Simulation summary

Crystal	System	Method	Remark	Result
*CH<sub>3</sub>Cl → *CH<sub>3</sub> + *Cl over Rh(100)	-	harmonic transition-state theory on RPBE//rev-vdW-DF2	-	log10 of the forward rate constant in s⁻¹ (200 °C) 4.5; log10 of the forward rate constant in s⁻¹ (300 °C) 6.1; log10 of the forward rate constant in s⁻¹ (400 °C) 7.2; log10 of the backward rate constant in s⁻¹ (300 °C, per site at unit coverages) -3.4; log10 of the reaction probability per collision from the gas (300 °C) -9.3
detachment of the dmap ligand from Al(C<sub>2</sub>H<sub>5</sub>)(dmap)* on NiAl(100) (Al-terminated)	dmap: 1-dimethylamino-2-propoxide	harmonic transition-state theory on r2SCAN+rVV10//rev-vdW-DF2	the same calculation in rev-vdW-DF2 missed its lab check on barriers	log10 of the forward rate constant in s⁻¹ (200 °C) 7.3; log10 of the forward rate constant in s⁻¹ (300 °C) 8.3; log10 of the forward rate constant in s⁻¹ (400 °C) 9.0; log10 of the backward rate constant in s⁻¹ (300 °C, per site at unit coverages) 5.1
reaction CoCp(CO)2* → Co(CO)2* + (Cp)* on Si-terminated CoSi2(111) precovered with 8.1 H per nm²	simulation cell of 1.49 nm² in the surface plane	harmonic transition-state theory on RPBE//rev-vdW-DF2	the layer has a lower arrangement that the search missed; DFT didn't follow the whole path; may be too fast, as any rise to the separated fragments isn't counted; the reactant is unbound in this method, so this means little	log10 of the forward rate constant in s⁻¹ (200 °C) 4.9; log10 of the forward rate constant in s⁻¹ (300 °C) 6.3; log10 of the forward rate constant in s⁻¹ (400 °C) 7.3
H-elimination step cyclo[CCCH<sub>2</sub>CH<sub>2</sub>CCH(O)CH<sub>2</sub>CH<sub>2</sub>]* → cyclo[CCCH<sub>2</sub>CH<sub>2</sub>CH(O)CCH<sub>2</sub>CH]* + H* on an Ir(100) slab	-	harmonic transition-state theory on optB88-vdW//rev-vdW-DF2	the same calculation in rev-vdW-DF2 missed its lab check on barriers	log10 of the forward rate constant in s⁻¹ (200 °C) 6.4; log10 of the forward rate constant in s⁻¹ (300 °C) 7.6; log10 of the forward rate constant in s⁻¹ (400 °C) 8.5; log10 of the backward rate constant in s⁻¹ (300 °C, per site at unit coverages) 4.6
decomposition of adsorbed Ru(C<sub>6</sub>H<sub>6</sub>)(chd) to adsorbed Ru(C<sub>6</sub>H<sub>6</sub>) and adsorbed 1,3-cyclohexadiene on Ru(10-11)	chd: 1,3-cyclohexadiene	harmonic transition-state theory on RPBE//rev-vdW-DF2	the path may rise further; only an estimate, as no saddle converged	log10 of the forward rate constant in s⁻¹ (200 °C) -1.9; log10 of the forward rate constant in s⁻¹ (300 °C) 0.7; log10 of the forward rate constant in s⁻¹ (400 °C) 2.6; log10 of the reaction probability per collision from the gas (300 °C) -16.3
the reaction Al(CH3CH(CH2)CH3)(CH2CHCH2)* → Al(CH2CHCH2)* + CH3CH(CH2)CH3* on Al-terminated Ni2Al3(10-11)	-	harmonic transition-state theory on rev-vdW-DF2	this method missed its lab check on barriers	log10 of the forward rate constant in s⁻¹ (200 °C) 5.2; log10 of the forward rate constant in s⁻¹ (300 °C) 6.4; log10 of the forward rate constant in s⁻¹ (400 °C) 7.3; log10 of the backward rate constant in s⁻¹ (300 °C, per site at unit coverages) 4.2
Ni(CO)<sub>4</sub>* → Ni(CO)<sub>3</sub>* + CO* on Ni-terminated δ-Ni<sub>2</sub>Si(100) (lattice parameters b < a < c)	-	harmonic transition-state theory on rev-vdW-DF2	this method missed its lab check on barriers; it probably has a faster way to split; no saddle, as the path falls straight to the products	log10 of the forward rate constant in s⁻¹ (200 °C) 11.2; log10 of the forward rate constant in s⁻¹ (300 °C) 11.3; log10 of the forward rate constant in s⁻¹ (400 °C) 11.4; log10 of the backward rate constant in s⁻¹ (300 °C, per site at unit coverages) -5.3; log10 of the reaction probability per collision from the gas (300 °C) 0.0
CH<sub>3</sub>NCH<sub>2</sub>* → CH<sub>3</sub>NCH* + H* on the Si-terminated Mo<sub>5</sub>Si<sub>3</sub>(110) surface	-	harmonic transition-state theory on RPBE//rev-vdW-DF2	the barrier may be too low, as DFT didn't follow the whole path	log10 of the forward rate constant in s⁻¹ (200 °C) 3.5; log10 of the forward rate constant in s⁻¹ (300 °C) 5.4; log10 of the forward rate constant in s⁻¹ (400 °C) 6.7; log10 of the backward rate constant in s⁻¹ (300 °C, per site at unit coverages) 5.3; log10 of the reaction probability per collision from the gas (300 °C) -3.4
the reaction AlH3(N(CH3)3)* → AlH2(N(CH3)3)* + H* on Al/Co-terminated CoAl(110) precovered with 3.3 PF3 per nm²	0.91 nm² cell	harmonic transition-state theory on optB88-vdW//rev-vdW-DF2	the same calculation in rev-vdW-DF2 missed its lab check on clean surfaces' barriers; may be too fast, as any rise to the separated fragments isn't counted	log10 of the forward rate constant in s⁻¹ (200 °C) 12.9; log10 of the forward rate constant in s⁻¹ (300 °C) 13.0; log10 of the forward rate constant in s⁻¹ (400 °C) 13.0; log10 of the reaction probability per collision from the gas (300 °C, if the layer doesn't block it) 0.0
reaction AlH3(N(CH3)3)* → AlH3* + N(CH3)3* on Mo(110) precovered with 2.3 acac per nm²	1.75 nm² cell, acac: acetylacetonate	harmonic transition-state theory on optB88-vdW//rev-vdW-DF2	the same calculation in rev-vdW-DF2 missed its lab check on clean surfaces' barriers; it may split as it lands; the layer has a lower arrangement that the search missed; only an estimate, as no saddle converged; may be too fast, as any rise to the separated fragments isn't counted	log10 of the forward rate constant in s⁻¹ (200 °C) 0.3; log10 of the forward rate constant in s⁻¹ (300 °C) 2.8; log10 of the forward rate constant in s⁻¹ (400 °C) 4.6
the reaction Cu(dmap)2* → Cu(dmap)* + dmap* on Al-terminated θ-CuAl2(001) precovered with 21.9 Cu per nm²	1.83 nm² cell, dmap: 1-dimethylamino-2-propoxide	harmonic transition-state theory on r2SCAN+rVV10//rev-vdW-DF2	the same calculation in rev-vdW-DF2 missed its lab check on clean surfaces' barriers; the surface itself rearranges; a bond is so stretched that an adsorbate may be little more than its pieces; the layer has a lower arrangement that the search missed; the saddle has no imaginary mode on a rigid slab; the layer rearranges into a lower form than its reference; the layer is metastable; may be too fast, as any rise to the separated fragments isn't counted	log10 of the forward rate constant in s⁻¹ (200 °C) 9.9; log10 of the forward rate constant in s⁻¹ (300 °C) 10.3; log10 of the forward rate constant in s⁻¹ (400 °C) 10.6
the reaction CCHCH2CHCCHCO* → CHCCHCH2CHC* + CO* on Pt(111)	-	harmonic transition-state theory on RPBE//rev-vdW-DF2	-	log10 of the forward rate constant in s⁻¹ (200 °C) 2.8; log10 of the forward rate constant in s⁻¹ (300 °C) 4.7; log10 of the forward rate constant in s⁻¹ (400 °C) 6.1; log10 of the backward rate constant in s⁻¹ (300 °C, per site at unit coverages) 1.1
MoO<sub>2</sub>I(ads) → MoOI(ads) + O(ads) on tetragonal MoSi<sub>2</sub>(110) (Mo/Si termination)	-	harmonic transition-state theory on RPBE//rev-vdW-DF2	-	log10 of the forward rate constant in s⁻¹ (200 °C) 6.7; log10 of the forward rate constant in s⁻¹ (300 °C) 7.7; log10 of the forward rate constant in s⁻¹ (400 °C) 8.4; log10 of the backward rate constant in s⁻¹ (300 °C, per site at unit coverages) 7.4
the reaction Hf(NH3)F* → Hf(NH2)(HF)* on Hf/N-terminated HfN(100)	-	harmonic transition-state theory on optB88-vdW//rev-vdW-DF2	the same calculation in rev-vdW-DF2 missed its lab check on barriers; probably too high; no saddle, and the path may rise further; a reactant or product has no intact minimum	log10 of the forward rate constant in s⁻¹ (200 °C) -9.9; log10 of the forward rate constant in s⁻¹ (300 °C) -5.5; log10 of the forward rate constant in s⁻¹ (400 °C) -2.5
elementary step Al(CH<sub>3</sub>)<sub>3</sub>* → Al(CH<sub>3</sub>)<sub>2</sub>* + CH<sub>3</sub>* on RhAl(110) (Al/Rh termination) precovered with 3.0 PF<sub>3</sub> per nm²	simulation cell of 1.01 nm² in the surface plane	harmonic transition-state theory on rev-vdW-DF2	this method missed its lab check on clean surfaces' barriers; a bond is so stretched that an adsorbate may be little more than its pieces; an adsorbed state may be short-lived	log10 of the forward rate constant in s⁻¹ (200 °C) 12.3; log10 of the forward rate constant in s⁻¹ (300 °C) 12.4; log10 of the forward rate constant in s⁻¹ (400 °C) 12.5
CH3N(C)CH2CNC* dissociation to CH3N(C)CHCNC* + H* at the (0001) surface of cobalt	-	harmonic transition-state theory on optB88-vdW//rev-vdW-DF2	the same calculation in rev-vdW-DF2 missed its lab check on barriers	log10 of the forward rate constant in s⁻¹ (200 °C) 4.0; log10 of the forward rate constant in s⁻¹ (300 °C) 5.4; log10 of the forward rate constant in s⁻¹ (400 °C) 6.5; log10 of the backward rate constant in s⁻¹ (300 °C, per site at unit coverages) 2.6
step SiH<sub>2</sub>Cl<sub>2</sub>* → SiH<sub>2</sub>Cl* + Cl* on EtCp-precovered CoSi(100) (Co/Si termination, 1.9 EtCp nm⁻²)	simulation cell of 1.56 nm² in the surface plane	harmonic transition-state theory on rev-vdW-DF2	this method missed its lab check on clean surfaces' barriers; it may split as it lands; the barrier may be too high, as the path starts above the reactants' lowest state	log10 of the forward rate constant in s⁻¹ (200 °C) 5.5; log10 of the forward rate constant in s⁻¹ (300 °C) 6.8; log10 of the forward rate constant in s⁻¹ (400 °C) 7.7
the reaction Ru(CO)4* → Ru(CO)3* + CO* on Al-terminated RuAl(100) precovered with 5.6 CH3 per nm²	1.07 nm² cell	harmonic transition-state theory on rev-vdW-DF2	this method missed its lab check on clean surfaces' barriers; the layer rearranges into a higher form than its reference, and a lower one may exist; may be too fast, as any rise to the separated fragments isn't counted	log10 of the forward rate constant in s⁻¹ (200 °C) 11.7; log10 of the forward rate constant in s⁻¹ (300 °C) 11.9; log10 of the forward rate constant in s⁻¹ (400 °C) 12.0; log10 of the reaction probability per collision from the gas (300 °C, if the layer doesn't block it) 0.0
surface reaction cyclo[C(CH<sub>3</sub>)(SiCl)CHCHCHCH]* -> cyclo[C(CH<sub>3</sub>)(Si)CHCHCHCH]* + Cl* on Si-terminated ZrSi<sub>2</sub>(021) (cell setting with c < a < b)	-	harmonic transition-state theory on optB88-vdW//rev-vdW-DF2	the same calculation in rev-vdW-DF2 missed its lab check on barriers	log10 of the forward rate constant in s⁻¹ (200 °C) 10.5; log10 of the forward rate constant in s⁻¹ (300 °C) 11.1; log10 of the forward rate constant in s⁻¹ (400 °C) 11.5; log10 of the backward rate constant in s⁻¹ (300 °C, per site at unit coverages) 2.6
reaction AlH3(N(CH3)3)* → AlH2(N(CH3)3)* + H* on Al-terminated D023-ZrAl3(110)	-	harmonic transition-state theory on optB88-vdW//rev-vdW-DF2	the same calculation in rev-vdW-DF2 missed its lab check on barriers; only an estimate, as no saddle converged	log10 of the forward rate constant in s⁻¹ (200 °C) 11.9; log10 of the forward rate constant in s⁻¹ (300 °C) 12.0; log10 of the forward rate constant in s⁻¹ (400 °C) 12.1; log10 of the backward rate constant in s⁻¹ (300 °C, per site at unit coverages) 11.4; log10 of the reaction probability per collision from the gas (300 °C) 0.0
surface reaction CHC(ads) → C2(ads) + H(ads) on ScSi(010) with mixed Sc/Si termination (c < a < b)	-	harmonic transition-state theory on RPBE//rev-vdW-DF2	-	log10 of the forward rate constant in s⁻¹ (200 °C) 3.6; log10 of the forward rate constant in s⁻¹ (300 °C) 5.2; log10 of the forward rate constant in s⁻¹ (400 °C) 6.3; log10 of the backward rate constant in s⁻¹ (300 °C, per site at unit coverages) 3.7
the reaction HCOOH* + Br* → HCOO* + HBr* on W(110)	-	harmonic transition-state theory on rev-vdW-DF2	this method missed its lab check on barriers	log10 of the forward rate constant in s⁻¹ (200 °C, per site at unit coverages) -0.6; log10 of the forward rate constant in s⁻¹ (300 °C, per site at unit coverages) 1.9; log10 of the forward rate constant in s⁻¹ (400 °C, per site at unit coverages) 3.7; log10 of the backward rate constant in s⁻¹ (300 °C, per site at unit coverages) 12.1
reaction ScCp3* → Sc(cyclo[CCHCHCHCH])Cp2* + H* on Al/Sc-terminated Al3Sc(111) precovered with 2.5 CH3CH(CH2)CH3 per nm²	simulation cell of 2.03 nm² in the surface plane	harmonic transition-state theory on RPBE//rev-vdW-DF2	may be too fast, as any rise to the separated fragments isn't counted; the reactant is unbound in this method, so this means little	log10 of the forward rate constant in s⁻¹ (200 °C) -1.0; log10 of the forward rate constant in s⁻¹ (300 °C) 1.3; log10 of the forward rate constant in s⁻¹ (400 °C) 2.9
CH<sub>2</sub>C(ads) → CHC(ads) + H(ads) on Ti<sub>5</sub>Si<sub>3</sub>(0001) with mixed Si/Ti termination	-	harmonic transition-state theory on rev-vdW-DF2	this method missed its lab check on barriers; the program warned about an electronic state; an adsorbed atom has sunk below the surface	log10 of the forward rate constant in s⁻¹ (200 °C) 8.0; log10 of the forward rate constant in s⁻¹ (300 °C) 8.9; log10 of the forward rate constant in s⁻¹ (400 °C) 9.5
WO<sub>2</sub>Cl<sub>2</sub>* → WOCl<sub>2</sub>* + O* on Si-terminated tetragonal WSi<sub>2</sub>(112) with 12.1 O/nm² preadsorbed	simulation cell of 1.24 nm² in the surface plane	harmonic transition-state theory on r2SCAN+rVV10//rev-vdW-DF2	the same calculation in rev-vdW-DF2 missed its lab check on clean surfaces' barriers; the surface itself rearranges; the layer rearranges into a higher form than its reference, and a lower one may exist; an adsorbed state may be short-lived; it may split as it lands; the barrier may be far too high, as the path may not begin at the reactant's lowest pose; may include a further rebuilding of the surface; only an estimate, as no saddle converged; may be too fast, as any rise to the separated fragments isn't counted	log10 of the forward rate constant in s⁻¹ (200 °C) 10.0; log10 of the forward rate constant in s⁻¹ (300 °C) 10.4; log10 of the forward rate constant in s⁻¹ (400 °C) 10.7
HfF<sub>2</sub>* → HfF* + F* on Si-terminated HfSi(210) (b < c < a)	-	harmonic transition-state theory on rev-vdW-DF2	this method missed its lab check on barriers; the barrier may be too low, as DFT didn't follow the whole path	log10 of the forward rate constant in s⁻¹ (200 °C) -3.4; log10 of the forward rate constant in s⁻¹ (300 °C) -0.4; log10 of the forward rate constant in s⁻¹ (400 °C) 1.7; log10 of the backward rate constant in s⁻¹ (300 °C, per site at unit coverages) 6.7
reaction Ni(CH2CHCH2)(Cp)* → Ni(CH2CHCH)(Cp)* + H* on Ni/Si-terminated NiSi(111) precovered with 1.9 (Cp) per nm²	simulation cell of 1.54 nm² in the surface plane	harmonic transition-state theory on RPBE//rev-vdW-DF2	may be too fast, as any rise to the separated fragments isn't counted	log10 of the forward rate constant in s⁻¹ (200 °C) 4.5; log10 of the forward rate constant in s⁻¹ (300 °C) 6.0; log10 of the forward rate constant in s⁻¹ (400 °C) 7.1; log10 of the reaction probability per collision from the gas (300 °C, if the layer doesn't block it) -11.4
cleavage of adsorbed RuO<sub>4</sub> to adsorbed RuO<sub>3</sub> plus adsorbed O on Ru/Si-terminated CsCl-type RuSi(110) precovered to 7.2 CH<sub>3</sub> per nm²	simulation cell of 0.97 nm² in the surface plane	harmonic transition-state theory on rev-vdW-DF2	this method missed its lab check on clean surfaces' barriers; the surface itself rearranges; an adsorbed state may be short-lived; no saddle, and the path may rise further; may be too fast, as any rise to the separated fragments isn't counted	log10 of the forward rate constant in s⁻¹ (200 °C) 9.0; log10 of the forward rate constant in s⁻¹ (300 °C) 9.6; log10 of the forward rate constant in s⁻¹ (400 °C) 10.0